First-principles data

Compound	Space group	System	Theory	Remark	Result
FrHBr<sub>2</sub>	C2/m, no. 12	-	r²SCAN	-	average volume per atom 34.1 Å^3/atom
BaYCuTe<sub>3</sub>	Cmcm, no. 63	-	r²SCAN	-	optical permittivity ε<sub>opt</sub> 8.11
PbGe<sub>2</sub>Br<sub>6</sub>	P-31m, no. 162	-	r2SCAN+rVV10	-	E<sub>form</sub> -0.69 eV/atom
BaCaNi<sub>4</sub>P<sub>4</sub>	P4/mmm, no. 123	-	r2SCAN, for the best-conducting or the mean polarisation	above a zero of ε1 at 1.78 eV that is too damped to count	E<sub>pl</sub> of the lowest plasmon mode (best-conducting or average polarization) 13.37 eV
Cd<sub>2</sub>Cl<sub>5</sub>(CN)	Cm, no. 8	-	r2SCAN+rVV10	-	net magnetization 0.00 Bohr magnetons per atom
HgTh<sub>2</sub>N<sub>2</sub>Se<sub>2</sub>	P4<sub>2</sub>/nmc, no. 137	-	HSE06	-	average volume per atom 22.1 Å^3/atom
Pb<sub>6</sub>Sn(CO<sub>3</sub>)<sub>7</sub>	R3, no. 146	-	HSE06	-	calculated SOC-corrected band gap 4.08 eV
BaPdO<sub>2</sub>	Cmcm, no. 63	-	r²SCAN	-	proportion of κ<sub>L</sub> due to wave-like phonon tunnelling at 300 K (Boltzmann equation, r2SCAN) 2 %; r2SCAN anisotropy ratio (max/min) of the lattice thermal conductivity κ<sub>L</sub> at 300 K 2.7; smallest principal value of the lattice thermal conductivity tensor at 300 K calculated with the r²SCAN functional 4.21 W/m-K; average frequency-normalised phonon broadening at 300 K at the r2SCAN level 2.3 %; lattice contribution to the thermal conductivity at 300 K, maximized over direction (Boltzmann equation, r2SCAN functional) 11.33 W/m-K; MFP below which phonons contribute 50% of κ<sub>lat</sub> at 300 K (r²SCAN, BTE) 19.8 nm
ZrOSe	P2<sub>1</sub>3, no. 198	-	r2SCAN+rVV10	-	net magnetization 0.00 Bohr magnetons per atom
MgAuGa	P-62m, no. 189	wavelength: 633, thickness: 10	PBEsol, for the best-conducting or the mean polarisation	-	E<sub>pl</sub> of the lowest plasmon mode (best-conducting or average polarization) 11.09 eV
NiAlSi	F-43m, no. 216	-	r2SCAN, for the best-conducting or the mean polarisation	-	E<sub>pl</sub> of the lowest plasmon mode (best-conducting or average polarization) 2.00 eV
LiScMg<sub>2</sub>Si<sub>2</sub>	P-4m2, no. 115	-	r2SCAN+rVV10	-	average volume per atom 20.9 Å^3/atom